Computed values

crystal, space group, system, theory, remark, workfunction [eV], measured
ScHfCoZn(110) surface, "P4mm, tetragonal", 9.0 Å film, r2SCAN+rVV10, -, 4.06, -
Fe3CoNi(110) surface, "P4mm, tetragonal", 5.2 Å film, HISS, -, 4.12, -
BaSrAu4, P6/mmm, "(11-20) surface, 9.5 Å film", r2SCAN meta-GGA, doubtful, 3.26, -
Mn5ZnGa2, I4/mmm, "(100) surface, 3.8 Å film", HSE12, "doubtful: the cells may be in different spin or electronic states, so their differences needn't come from the stated change", 4.07, -
Ca4In3, R-3, "(10-10) surface, 8.3 Å film", DFT (PBEsol), -, 3.21, -
Zr3Pt2AuAl3(10-10) surface, "P-62m, hexagonal", 17.7 Å film, r2SCAN meta-GGA, -, 3.62, -
Zr2Pd2AlSb(110) surface, "I-42d, tetragonal", 6.6 Å film, mTASK, -, 3.28, -
Cu2SnS3, -, "(010) slab, about 11 Å thick (on the ordered crystal's own axes), with Se for the outermost S", DFT (PBEsol), -, 4.56, -
Ti3Cu(110) surface, "P4/mmm, tetragonal", 6.1 Å film, SOGGA, -, 3.92, -
Y2HfGa2, -, "(100) slab, about 14 Å thick (on the ordered crystal's own axes), with In for the outermost Ga", DFT (PBEsol), -, 3.54, -
Ti2ZnN(10-10) surface, "P6_3/mmc, hexagonal", 12.9 Å film, GAM, -, 3.85, -
BaAg4As2(001) surface, "P4_2/mnm, tetragonal", 6.4 Å film, DFT (PBEsol), -, 3.94, -
Nb5Ni(100) surface, "Cmmm, orthorhombic", 9.1 Å film, DFT (PBEsol), -, 4.43, -
Ag2CuAl4(110) surface, "Imm2, orthorhombic", 11.3 Å film, BEEF-vdW, -, 4.47, -
Ca2Ir2InSn3(010) surface, "Cm, monoclinic", 4.3 Å film, DFT-LDA, -, 3.59, -
Ti6PtGe2, P-62m, "(10-10) surface, 18.6 Å film", r2SCAN+SOC, -, 4.08, -
BaEu2NiO5, Immm, "(100) surface, 7.5 Å film", DFT (PBEsol), -, 3.25, -
TaIrRh(10-10) surface, "P6_3/mmc, hexagonal", 15.2 Å film, HSE06 hybrid DFT, -, 3.95, -
Ba2As, -, "(100) slab, about 10 Å thick", HSE06 hybrid DFT, doubtful: this k-mesh is coarse for a metal, 2.10, -
Sc5Sb4S, I4/mmm, "(100) surface, 8.1 Å film", DFT (PBEsol), -, 4.02, -
Sc2ZrN3, -, "(001) slab, about 10 Å thick ({110} on the underlying cubic axes)", DFT-LDA, -, 2.74, -
W2MoGe3Si3(110) surface, "I4mm, tetragonal", 9.2 Å film, HSE12s, -, 4.34, -
Ga2AlN2As, Imm2, "(100) surface, 5.1 Å film", r2SCAN meta-GGA, -, 4.19, -
MgSc3In2, -, "(10-10) slab, about 9 Å thick ({211} on the underlying cubic axes), with Al for the outermost In", HSEsol, -, 3.70, -
LaZrPd2Sb2(11-20) surface, "P-3m1, trigonal", 9.1 Å film, r2SCAN meta-GGA, -, 3.65, -
RhPtPd2Ga2, -, "(110) slab, about 7 Å thick (on the ordered crystal's own axes)", DFT (PBEsol), -, 4.79, -
RbK2Bi(11-20) surface, "P-6m2, hexagonal", 9.3 Å film, WC, doubtful, 1.81, -
Ti2TaMo3, P4mm, "(110) surface, 4.4 Å film", BEEF-vdW, -, 4.61, -
RuO2, P42/mnm, "(110) surface, 12.6 Å film", HSE06 hybrid DFT, -, 5.97, "RuO2 (tetragonal, P42/mnm): work function = 5.2 eV"
Y2Co2Zn(100) surface, "Immm, orthorhombic", 8.1 Å film, DFT (PBEsol), -, 3.46, -
RhAl2(10-10) surface, "P-62m, hexagonal", 6.1 Å film, r2SCAN meta-GGA, -, 4.63, -
Co3Pt4Cu(110) surface, "P4/mmm, tetragonal", 5.7 Å film, DFT (PBEsol), -, 5.28, -